We ran PBEsol on a (11-20)-oriented surface of Mg₂NiSi (P6₃/mmc) (6.1-Å-thick slab) and found that its electron work function is 4.03 eV. When K₂VBr₆ (C2/m) is calculated with r2SCAN, the net magnetic moment μ is 0.11 Bohr magnetons per atom. We ran r2SCAN+rVV10 on Cr_Mo in MoP₂ (molybdenum diphosphide) (Cmc2₁) (1/12 substitution) and found that its electronic density of states near the Fermi level (within about 0.4 eV) is 0.169 states/eV per atom. We ran r2SCAN on Vac_O⁰ in Rb₅AgO₂Te (P4/mmm) (simulation box of 36 atoms) and found that its mean radial shift ⟨Δr⟩ of the defect's first neighbours (negative if inward) is -0.011 Å and its maximum change in position of a host atom is 0.149 Å. When Ti_Nb in LaNb₂Fe₉ (C2/m) (1/6 substitution) is calculated with r2SCAN (remark: doubtful), the electronic density of states near the Fermi level (within about 0.4 eV) is 0.733 states/eV per atom, the DOS spin polarization near E_F is -14.81 %, the net spin magnetisation per cell is 55.46 Bohr magnetons and the largest atomic spin magnetic moment is 2.712 Bohr magnetons. We ran PBEsol on Vac_Co⁰ (site 2 of 4) in Co₇Ge₄ (P-6m2) (simulation box of 33 atoms) and found that its electronic density of states near the Fermi level (within about 0.4 eV) is 1.062 states/eV per atom, its DOS spin polarization near E_F is -36.31 %, its net spin magnetisation per cell is 10.53 Bohr magnetons and its largest atomic spin magnetic moment is 1.194 Bohr magnetons. We ran PBEsol on Sc6Zn6Sn2Si (C2/m) and found that its reflectance at 589 nm is 50.59 %, its refractive index at 589 nm is 3.058, its optical extinction coefficient at a wavelength of 589 nm is 2.879, its refractive index at 193 nm is 1.042 and its optical extinction coefficient at a wavelength of 193 nm is 2.450. We ran r2SCAN on Hf_Ta in K₂TaNbO₆ (Cm) (1/4 substitution) and found that its substitution energy is 0.92 eV. We ran r2SCAN on a (100)-oriented surface of Ag₅Cu₃ (C2/m) (13.5-Å-thick slab) and found that its ⟨d_NN⟩ is 2.620 Å, its slab thickness d between the centres of the outermost atoms is 13.26 Å and its minimum nearest-neighbour distance is 2.447 Å. We ran PBEsol on a (100)-oriented surface of EuCoGe₃ (I4mm) (8.5-Å-thick slab) and found that its ⟨d_NN⟩ is 2.437 Å, its slab thickness d between the centres of the outermost atoms is 6.544 Å and its minimum nearest-neighbour distance is 2.256 Å. When a (100)-oriented surface of Ru₃RhAl₄ (I4/mmm) (10.5-Å-thick slab) is calculated with PBEsol (remark: doubtful), the electronic density of states near the Fermi level (within about 0.2 eV) is 0.722 states/eV per atom. When BaPtGa (P213) is calculated with PET-OMat-S (machine-learned potential) (remark: without LO-TO splitting), the maximum zone-center phonon frequency (no LO-TO splitting) is 201 cm⁻¹. We ran r2SCAN+SOC on Na substituting for La in T′-La2CuO4 (I4/mmm) (1 in 10) and found that its electronic density of states near the Fermi level (within about 0.4 eV) is 0.628 states/eV per atom. We ran rVV10 on a sheet of Cu2SnCl6 (R3) (2 layers) (remark: doubtful) and found that its E_vac − E_CBM is 5.79 eV. When Sr₆RhGa₂ (P31m) is calculated with optB88-vdW, the electronic density of states near the Fermi level (within about 0.4 eV) is 0.798 states/eV per atom. We ran PBEsol on a neutral In-on-Mg antisite in MgInAl (I4mm) (27-atom cell) and found that its electronic density of states near the Fermi level (within about 0.4 eV) is 0.445 states/eV per atom. We ran HSE06 on Si_As (site 1 of 2) in Ga₂Al₂As₃Sb (Cmm2) (1/12 substitution) and found that its calculated largest gap near E_F is 1.009 eV and its calculated energy separation between the highest filled and lowest empty states is 0.000 eV. When AlNbO₄ (aluminum niobate) (P2₁2₁2) is calculated with SCAN, the calculated E_g is 2.80 eV. When a (110)-oriented surface of ordered Ba₀.₅Sr₁.₅Cu (C2/m) (4.2-Å-thick slab) is calculated with PET-OMat-S (machine-learned potential), the surface energy γ is 0.42 J/m^2. We ran HSEsol on a (010)-oriented surface of Ir₅Pt (Cmmm) (11.6-Å-thick slab) and found that its calculated E_g is 0.00 eV. We ran optPBE-vdW on Nb5Mo3 (P4/mmm) and found that its electronic density of states near the Fermi level (within about 0.2 eV) is 0.808 states/eV per atom. When a (100)-oriented surface of ScGeTe (P4/nmm) (9.6-Å-thick slab) is calculated with HSE06 (remark: doubtful: it includes the strain energy of another functional's geometry), the surface energy γ is 0.99 J/m^2. We ran vdW-DF-cx on F_O in Rb₂BaO₂ (C2/m) (1/14 substitution) (remark: doubtful) and found that its net spin magnetisation per cell is 0.001 Bohr magnetons and its largest atomic spin magnetic moment is 0.000 Bohr magnetons. When Ag4CoIr3Te8 (R-3m) is calculated with MACE-MPA-0 (machine-learned potential), the single-crystal elastic constant C44 is 10.36 GPa, the highest Γ-point phonon frequency of the simulation cell is 231.7 cm⁻¹ and the ν_H is 0.362.